Simulation summary

We ran r2SCAN on Sr3(BO3)As (space group P63/mmc) and found that its cell volume per atom is 19.6 A^3/atom.
When MoReO6 (space group P4/mmm) is calculated with r2SCAN, the magnetization M is 0.00 μ_B/atom.
We ran r2SCAN+U+rVV10 on Bi$_{10}$MnTe$_7$ (space group P-3m1, trigonal) and found that its cell volume per atom is 34.0 A^3/atom.
When Na$_2$Ga(SO$_4$)F$_3$ (space group Pbcn, orthorhombic) (element: Na) is calculated with r2SCAN, the binding energy E$_b$ of the least strongly bound sodium atom is 5.81 eV, the potential vs. Na metal for removing the least tightly bound Na atom is 5.81 V, the partial atomic volume of the most easily extracted sodium atom is 1.9 Å^3 and the M$_{tot}$(cell with one Na atom removed) − M$_{tot}$(pristine cell) is 1 Bohr magnetons.
When Mg11Mo12O48 (space group P-1) is calculated with r2SCAN+U, the incompressibility is 51 GPa.
We ran HSE06 on kotoite (Mg$_3$(BO$_3$)$_2$) (remark: with a line 96% as strong at 1211 cm⁻¹) and found that its HSE06 frequency of the strongest IR mode is 1300 cm-1.
We ran r2SCAN+rVV10 on Bi2Te3 (space group C2/m) and found that its surface tellurium vacancy formation energy is 1.31 eV.
When MgRuRhIrGeSi (space group Pnma, orthorhombic) is calculated with r2SCAN, the G is 50 GPa and the Young's modulus of elasticity is 131 GPa.
We ran HSE06 on La$_4$Fe$_2$GaAlO$_{12}$ (space group R32, rhombohedral) and found that its magnetization M is 0.00 μ_B/atom.
We ran r2SCAN on Mg$_2$ZnO$_3$ (space group Cmcm, orthorhombic) and found that its theoretical electronic band gap is 3.05 eV.
When Zr$_{12}$BC$_6$N$_5$ (space group P-3m1, trigonal) is calculated with PBEsol, the magnetization M is 0.00 μ_B/atom.
When Tl$_2$TiO$_5$ (space group Pnma, orthorhombic) is calculated with r2SCAN, the incompressibility is 157 GPa.
When Sr$_3$As$_8$Te$_3$ (space group P2$_1$/m, monoclinic) is calculated with HSE06, the theoretical E$_g$^dir is 1.11 eV and the theoretical band gap with SOC is 0.92 eV.
We ran r2SCAN on ZnHfN$_2$ (space group R32, rhombohedral) and found that its incompressibility is 124 GPa.
We ran HSE06 on Ge3Te2O12 (space group P213) and found that its magnetization M is 0.00 μ_B/atom.
We ran r2SCAN+rVV10 on Li$_4$Sn (space group R-3m, rhombohedral) and found that its degree of elongation of the equilibrium particle shape is 1.11, its particle flatness (Wulff model) is 1, its dominant facet family's share of the equilibrium crystal shape (ECS) area is 44 %, its mean specific surface energy of the Wulff polyhedron is 0.57 J m⁻², its E$_{form}$ (5 nm NP) is -0.300 eV per atom and its equilibrium morphology sphericity is 0.92.